LDA run on GaAl2N3 [P3m1], P3m1 order with 33% unlike pairs finished: average volume per atom = 11 A^3/atom
PBEsol run on orthorhombic barium yttrium gallium sulfide (Ba₂YGaS₅) [Cmc2₁, no. 36], ε_biax = -1.5% in the (010) plane finished: longest center-to-vertex distance in the S coordination polyhedron = 2.663 Å, εzz (z normal to the (010) plane) = 1.980 %
PBEsol run on monoclinic sodium zinc germanide (Na₆ZnGe₂) [C2/m, no. 12] finished: D(E) averaged from about 0.2 eV below to about 0.2 eV above EF = 0.097 states/eV per atom
MS2 run on Cd2SSe [P4/mmm] (remark: doubtful: it includes the strain energy of another functional's geometry) finished: formation energy per atom = -0.5 eV/atom
PBE run on Pb3CdS4 [Pmmm], +2% biaxial strain in the (001) plane, other dimensions held (remark: doubtful: the gap is so narrow that the bands may be inverted) finished: hole conductivity effective mass (directional harmonic mean) = 0.134 m_0
PW91 run on rhombohedral NbMoGa₁₀ intermetallic [R-3, no. 148] finished: D(E) averaged from about 0.4 eV below to about 0.4 eV above EF = 0.247 states/eV per atom
HSE06 run on GeSb2S4 [R3m] (remark: doubtful: the step to a band edge, which was taken from another method's bands, may not hold here) finished: calculated bandgap energy = 0.2 eV
r2SCAN run on cubic molybdenum ditelluride [Pa-3, no. 205] finished: total magnetic moment per atom = 0.7 μB/atom
optB88-vdW run on trigonal ordered GeS₁.₅Se₀.₅ [P3m1, no. 156], at the lattice parameters of Pt₂S₃Se finished: D(E) averaged from about 0.2 eV below to about 0.2 eV above EF = 0.178 states/eV per atom
CHGNet 0.3.0 (machine-learned potential) run on rhombohedral ordered PbSe₀.₂₅Te₀.₇₅ [R-3m, no. 166], ε_biax = -1.2% in the (0001) plane finished: average volume per atom = 34 A^3/atom
PBE run on ZrVC2 [R-3m] (remark: doubtful) finished: unit-cell parameter c = 15.33 Å
PBE run on rhombohedral ZrGeN₂ [R-3m, no. 166] (remark: doubtful: the gap is so narrow that the bands may be crossed or inverted) finished: calculated bandgap energy = 0.1 eV
PBE run on Cu2MgSi2O6 [R-3] (remark: doubtful) finished: hole conductivity effective mass (directional harmonic mean) = 4.004 m_0
MACE-MPA-0 (machine-learned potential) run on rock-salt HfN [Fm-3m] finished: aggregate compressional wave velocity VP = 5.757 km s⁻¹, transverse elastic wave velocity in the polycrystal = 3.061 km s⁻¹, θD^el = 449.2 K [experiment: Debye temperature 421 K (calorimetric)]
PBE+D3(BJ) run on MoReP2Cl2 [P-6m2], at 1 GPa finished: calculated bandgap energy = 0.0 eV
LDA (VWN) run on tetragonal nickel oxide [P4/nmm, no. 129] finished: D(E) averaged from about 0.4 eV below to about 0.4 eV above EF = 0.910 states/eV per atom